Simulation summary

Within LAK on r2SCAN geometries, a Ga atom (neighbours O at 1.83, 1.87, 1.88 and 1.88 Å; nearest metal Ga at 2.92 Å; 4.43 Å from the defect) at an O vacancy (charge +1; the missing O was bonded to 2 In and 1 Zn; nearest metals In at 1.9 Å, In at 1.9 Å, Zn at 2.9 Å, Zn at 3.4 Å and Ga at 3.6 Å) in amorphous InGaZnO4 (remark: a learned potential made the glass; this form is never the stable one in HSE06) is found to have a s-channel spin population in the atom's projector augmented-wave sphere of 0.001 electrons, a p spin population ρ_p inside the atom's PAW sphere of 0.002 electrons and a local d spin magnetization in the PAW sphere of 0.002 electrons.